| compound | symmetry | system | functional | atomic volume [Å³ per atom] |
|---|---|---|---|---|
| orthorhombic Ni$_2$Nb$_2$SiGe | Imma | - | DFT-LDA | 13.4 |
| monoclinic FeNi$_2$Te$_4$ (iron nickel telluride) | C2/m | at a pressure of 10 GPa | r2SCAN meta-GGA | 18.2 |